First-principles data

We ran HSE06 hybrid DFT on a defect pair of niobium at the hafnium position and lanthanum at the hafnium position in monoclinic HfO2 (charge +1, spin 1/2, about C1 symmetry, nucleus: Hf with 7 O at 2.03 to 2.28 Å, 2.21 Å from the atom with the most spin) (remark: the isotropic part lacks core polarization) and found that its smallest-magnitude principal value of the ¹⁷⁷Hf hyperfine tensor is -0.56 MHz, its principal component of A(¹⁷⁷Hf) with the second-largest magnitude is -0.66 MHz and its ¹⁷⁷Hf A-tensor eigenvalue of largest magnitude is 7.83 MHz.